DFT results

| Crystal | Symmetry | System | Method | Remark | Transition level ε(+2/0) measured from the VBM [eV] | Transition level ε(+2/0) measured down from the CBM [eV] | Transition level ε(0/-2) measured from the VBM [eV] | Transition level ε(0/-2) measured down from the CBM [eV] |
|---|---|---|---|---|---|---|---|---|
| CaF2 | Fm-3m | interstitial Zn | DD-RSH-CAM | a lower state may be missing; the host's gap may be too wide; this method missed its lab check | 9.41 | 3.93 | 11.46 | 1.88 |